AgHf2S4 in Fd-3m was studied in DFT (r2SCAN), where its real part ε1 of the complex permittivity for 633 nm light equals 6.6 and its imaginary dielectric function ε2(633 nm) equals 0.58.
MgAg3Au2 in Cmmm was studied in DFT (r2SCAN), where its real part ε1 of the complex permittivity for 633 nm light equals -16 and its imaginary dielectric function ε2(633 nm) equals 4.9.